Simulation summary

r2SCAN predicts that Hf2Ti2CN (I-4m2) (1 + 1 superlattice) has a N(E) within ~0.4 eV of E_F of 0.480 states/eV per atom.
LDA gives a nanosheet of Bi2SeTe2 (two layers, parallel, Te over Se) (remark: doubtful) an electron affinity (EA) of 5.4 eV.